{"formula": "Pt3Mn", "sg": "P63/mmc", "case": "fixed MnFe3 cell", "xc": "PET-OMat-S (machine-learned potential)", "elastic constant C44 [GPa]": 260.9, "Poisson's ratio (Hill average)": 0.377, "longitudinal speed of sound in a polycrystal [km/s]": 7.688, "transverse speed of sound in a polycrystal [km/s]": 3.419, "elastic Debye temperature [K]": 529.5}
{"formula": "SnHfS4", "sg": "C2/m", "case": "-1.5% biaxial strain parallel to (100)", "xc": "HSE06+D3", "volume [Å³/atom]": 22.8}
{"formula": "C6F4Cl2", "sg": "P21/c", "xc": "rVV10", "lowest optical phonon at the zone centre (negative if imaginary) [cm⁻¹]": 20.39}
{"formula": "GaAlPd2Mg6", "sg": "Pmm2", "case": "-1% uniaxial strain parallel to [010]", "xc": "r2SCAN meta-GGA", "longest distance from Ga to its first shell of neighbours [Å]": 2.996, "mean transverse strain [%]": 0.233}
{"formula": "EuRuAs", "sg": "P4/nmm", "xc": "rVV10", "density [g/cm³]": 8.535, "mean distance to the nearest neighbour [Å]": 2.737, "lattice constant a [Å]": 4.241, "lattice constant c [Å]": 7.096, "mean distance from the Eu site to its 8 nearest neighbours [Å]": 3.164}
{"formula": "Ba2TeSe2", "sg": "I4/mmm", "xc": "DFT (PBEsol)", "remark": "without LO-TO splitting", "highest zone-center phonon frequency [cm-1]": 169}
{"formula": "Mo14NbCu", "sg": "Cmmm", "case": "at 6 GPa", "xc": "r2SCAN meta-GGA", "volume [Å³/atom]": 15.3}
{"formula": "Sc4SnTe7", "sg": "P-3m1", "xc": "r2SCAN+rVV10", "hole mass (harmonic mean over directions) [m_e]": 0.516}
{"formula": "Ni2VTe6", "sg": "C2/m", "xc": "rVV10", "volume [Å³/atom]": 26.1}
{"formula": "MoIrO5", "sg": "Pmma", "xc": "r2SCAN meta-GGA", "density of states within about 0.4 eV of the Fermi level [states/eV per atom]": 0.333}
{"formula": "Ta2Cd", "sg": "I4/mmm", "xc": "r2SCAN meta-GGA", "elastic constant C44 [GPa]": 103.9}
{"formula": "MoTi2CrN4", "sg": "R3m", "xc": "DFT (PBEsol)", "volume [Å³/atom]": 9.2}
{"formula": "Ca4P2ClI", "sg": "R-3m", "xc": "PET-OMat-S+D3(BJ) (machine-learned potential)", "lowest optical phonon at the zone centre (negative if imaginary) [cm⁻¹]": 57.53}
{"formula": "Al4Ag5", "sg": "Immm", "xc": "DFT (PBEsol)", "volume [Å³/atom]": 16.1}
{"formula": "Al2Ni2RhCu", "sg": "Amm2", "xc": "DFT-LDA", "density of states within about 0.2 eV of the Fermi level [states/eV per atom]": 0.486}
{"formula": "NiFr2H4", "sg": "I4/mmm", "xc": "r2SCAN meta-GGA", "mean electron effective mass [m_e]": 0.51}